CoRh3Sb4 [Pm], 121Sb Mössbauer spectrum | r2SCAN meta-GGA | mean isomer shift δ with respect to InSb: 1.07 mm/s
Li2AgZnF6 [P1] | HSE06 hybrid DFT | max abs(m) in Ag atomic spheres: 0.63 Bohr magnetons